Simulation summary

LAK on r2SCAN geometries gives a Zn atom (bonded to 4 O; 3.64 Å from the defect) at an O vacancy (charge +2; the missing O was bonded to 2 In and 2 Zn; nearest metals In at 1.6 Å, Zn at 2.8 Å, In at 2.8 Å, Zn at 3.2 Å and Zn at 3.2 Å) in amorphous In-Zn oxide (In:Zn = 1:3) (remark: such values missed their lab check; a learned potential made the glass; includes a lasting rearrangement of the glass) a ⁶⁷Zn NMR quadrupolar coupling parameter C_Q of 22.0 MHz. LAK on r2SCAN geometries gives a Zn atom (bonded to 4 O; 3.55 Å from the defect) at an O vacancy holding one H (charge -1; as H on metal; the missing O was bonded to 1 In and 2 Zn; nearest metals Zn at 1.9 Å, Zn at 2.2 Å, In at 2.4 Å, In at 2.8 Å and Zn at 3.1 Å) in amorphous multicomponent oxide with In, Ga and Zn cations in a mole ratio of 2:1:3 (remark: such values missed their lab check; a learned potential made the glass; it may ionize in a larger cell; metals trap two of the electrons, and in HSE06 such forms are almost never as stable as charge +1) a ⁶⁷Zn NMR quadrupolar coupling parameter C_Q of 23.4 MHz.